Ti4V2C3N3 in P3m1, neutral antisite carbon on the nitrogen sublattice (site 2 of 3), 48 atoms per supercell, pure elements as reference by GAM (remark: doubtful: it includes the strain energy of another functional's geometry) → defect formation enthalpy ΔH_f 1.36 eV
MnCu4ZnAl2 in P4/mmm, neutral Al vacancy (next to 8 Cu and 4 Mn), 32-atom cell, from the pure elements by GGA-PBEsol → defect formation enthalpy ΔH_f 2.49 eV
Ba2NiP in R3m, neutral barium vacancy (site 2 of 2), 28 atoms per supercell, pure elements as reference by r2SCAN+rVV10 → defect formation enthalpy ΔH_f 1.98 eV
Mn2RuZnN in P4/mmm, neutral ruthenium vacancy, 40 atoms per supercell, pure elements as reference by GGA-PBEsol → defect formation enthalpy ΔH_f 0.58 eV